1. Pb3Ti in contact with amorphous SiO2: r2SCAN meta-GGA (remark: a learned potential made the glass) effective work function 3.973 eV, work function of the parted electrode 3.946 eV, unrelaxed work of separation 0.075 J/m²
2. Fm-3m CeO2(110) on Pnma MoO3(100): r2SCAN+rVV10 work of separation 0.44 J/m², shortest distance across 2.58 Å, interface dipole -1.26 eV